Calculations on Sc3Mo4 in I4/mmm with DFT (r2SCAN) yield a theoretical density of 6.56 g/cm³, a decomposition energy ΔEd (compound minus competing phases) of 30 meV/atom and an electronic density of states at the Fermi level N(EF) of 0.83 per eV per atom.

Calculations on tetragonal LiSiBO4 in I-4, tetragonal with DFT (r2SCAN) yield a κph,a (300 K, r2SCAN BTE) of 28.43 W/(m·K), a lattice thermal cond. κ_latt ∥ b (T = 300 K, r2SCAN, Boltzmann eq.) of 28.43 W/(m·K), a κL along c at room temperature (r2SCAN-BTE) of 27.01 W/(m·K), a mean free path above which phonons carry half of the heat at room temperature (Boltzmann transport, r²SCAN) of 43.4 nm, a mean κ_lat at room temperature with no phonon–isotope scattering (r2SCAN phonon BTE) of 28.57 W/(m·K) and a 4ph scattering rate Γ_4ph normalised by the total rate for heat-carrying modes at room temperature (BTE with r2SCAN force constants) of 5.8 %.

Calculations on Mg2CdSe3 in Cc with HSEsol yield a computed direct band gap of 2.79 eV, a computed band gap in the presence of spin-orbit coupling of 2.66 eV, a theoretical density of 4.15 g/cm³ and a decomposition energy ΔEd (compound minus competing phases) of 21 meV/atom.

With hybrid DFT (HSE06), we obtain for chalcopyrite LiInTe2 a computed direct band gap of 2.29 eV, a theoretical density of 4.72 g/cm³ and a decomposition energy ΔEd (compound minus competing phases) of -44 meV/atom. Experiment gives it a band gap of 1.5 eV (tetragonal, direct) and a density of 4.87 g/cm³ (tetragonal).

With DFT (r2SCAN), we obtain for Hf2In4C5 in R-3m a computed energy gap of 0.0 eV.

With a model fitted to full electron-phonon transport (PBEsol, on bands fitted to HSE06's, with spin-orbit coupling), we obtain for defect chalcopyrite CdAl2Te4 an optimal orientation-averaged n-type S²σ from a model fitted to full e-ph matrix elements of 7.9 μW/(cm K²).

Calculations on orthorhombic CuCdGaS3 (copper cadmium gallium sulfide) in C222_1, orthorhombic with r2SCAN+rVV10 yield a formation energy from the elements of -0.7 eV/atom.

Calculations on orthorhombic Zn2AlO2N in Pca2_1, orthorhombic with DFT (r2SCAN) yield a shear modulus of 67 GPa and a Young's modulus of 177 GPa.

With Boltzmann equation in r2SCAN, with Pt's mass set to 68, we obtain for rhombohedral Sr4PtO6 (strontium platinum oxide) in R-3c, rhombohedral (temperature: 300, mass of: Pt, mass: 68.0) an orientation-averaged phonon thermal conductivity at room temperature from the Boltzmann transport equation using r²SCAN and a modified mass for one element of 3.67 W/(m·K), a r2SCAN Boltzmann-transport lattice thermal conductivity κl along the best-conducting direction at room temperature after mass substitution on one element of 4.30 W/(m·K), a lattice thermal conductivity along the least conductive direction at room temperature (BTE, r2SCAN, one element's atomic mass modified) of 3.36 W/(m·K), a κ_lat anisotropy ratio (max/min) at room temperature from the r2SCAN phonon BTE with mass substitution on a single element of 1.28, an isotopically pure average lattice thermal conductivity at room temperature (r2SCAN, BTE, one element's mass changed) of 3.68 W/(m·K) and a mean fractional linewidth ⟨Γ/ω⟩ at room temperature from the phonon BTE (r2SCAN, one element assigned a different mass) of 1.84 %.

With DFT (r2SCAN), we obtain for tetragonal SrMg2Ga2N4 (strontium magnesium gallium nitride) in P4/m, tetragonal a V/N of 13 Å³/atom.

With r2SCAN+rVV10, we obtain for the (010) facet of orthorhombic SrMgIn2 intermetallic in Pnma, orthorhombic a work function φ of 3.7 eV.

Calculations on orthorhombic RuP4 (ruthenium phosphide) in C222_1, orthorhombic with DFT (r2SCAN) yield a mean sound velocity (Debye average) of 5.39 km s⁻¹, a max. P-wave velocity VP over all directions of 9.24 km s⁻¹, a slowest speed of sound in any crystal direction of 3.81 km s⁻¹, a polycrystalline acoustic impedance of 38.9 MRayl and a minimum lattice thermal conductivity at room temperature (Cahill model) of 1.25 W/(m·K).

With hybrid DFT (HSE06), we obtain for HfAsH in P-6m2 a computed direct band gap of 0.25 eV.

Calculations on Sr2Zn2As3 in C2/m with hybrid DFT (HSE06) yield a maximum directional lattice thermal conductivity κ_lat at room temperature with the HSE06 hybrid functional of 2.76 W/(m·K).

Calculations on tetragonal YCuOSe in P4/nmm, tetragonal with DFT (r2SCAN) yield a theoretical density of 6.27 g/cm³, a decomposition energy ΔEd (compound minus competing phases) of 13 meV/atom and a cohesion energy of 5.53 eV/atom.

With isotropic Eliashberg theory in r2SCAN, we obtain for cubic Zr3TaC4 (zirconium tantalum carbide) in Pm-3m, cubic a superconducting critical temperature Tc from the isotropic Eliashberg equations of 1.6 K.